AM05 gives In2Al5Sb7 (R3m, No. 160) a reciprocal of the direction-averaged inverse hole effective mass of 0.149 m_0.

r2SCAN+D3(BJ) gives LuScS2BrCl (Pmm2, No. 25) a lowest zone-centre optic mode frequency (negative when imaginary) of 60.86 cm-1.

PET-OMat-S (machine-learned potential) gives GeTa2C2Sn (I-4m2) (remark: without LO-TO splitting) a highest optical phonon frequency at Γ of 625 cm-1.

r2SCAN+rVV10 predicts that SnPbSi2O8 (P2/m, No. 10) has a cell volume per atom of 10.2 Å3/atom.

DFT (PBEsol) gives Ba4CaBi2O2 (P4/mmm) a Voigt–Reuss–Hill shear modulus of 19.71 GPa, a VRH-averaged elastic modulus E of 50.94 GPa, an elastic stiffness c11 of 58.98 GPa, an elastic stiffness c12 of 37.93 GPa, an elastic stiffness c13 of 24.26 GPa and an elastic stiffness c33 of 77.22 GPa.

r2SCAN+SOC predicts that Li2MgCdBiSb (Pmm2, No. 25) (sheared by +3.6% between the [001] and [100] axes) has a strain energy of 2.864 meV per atom and a σ_shear of 1.001 GPa.

MS1 gives SrCa2LaNi (P4/mmm, No. 123) ((100) plane strained biaxially by -1.5%) a DOS near E_F (about ±0.2 eV) of 0.711 states/eV per atom, a strain energy of 3.767 meV per atom and an average in-plane stress (σ_xx + σ_yy)/2 (tensile > 0) of -1.053 GPa.

HSEsol predicts that MoGe (Pm-3m) (on the lattice of MoSi) has a calculated E_gap of 0.00 eV.

PET-OMat-S (machine-learned potential) gives Ca2YLuCo4Ge4 (C2/m, No. 12) an elastic-constant Debye temperature T_D of 260.0 K.

r2SCAN meta-GGA predicts that SnGeS4 (Cmmm, No. 65) (remark: without LO-TO splitting) has a highest optical phonon frequency at Γ of 380 cm-1.

MACE-MPA-0 (machine-learned potential) gives Cd2HgZnSe4 (I-4) a cell volume per atom of 28.6 Å3/atom.

DFT-LDA gives Ba2HfS4 (I4/mmm, No. 139) ((001) plane strained biaxially by -1.5%) a strain energy of 6.188 meV per atom and an average in-plane stress (σ_xx + σ_yy)/2 (tensile > 0) of -2.580 GPa.